HSE06 hybrid DFT gives Cu2CdSiTeSe3 in Cm a net magnetization of 0.00 μB/atom.

r2SCAN meta-GGA predicts that CaMgZn4 in F-43m has a net magnetization of 0.00 μB/atom.

r2SCAN meta-GGA gives CaMnF6 in R-3 (remark: the magnetic order is undecided) a net magnetization of 0.38 μB/atom.

r²SCAN+rVV10 gives ordered Mg0.5Zn0.5Te in P-4m2 a net magnetization of 0.00 μB/atom.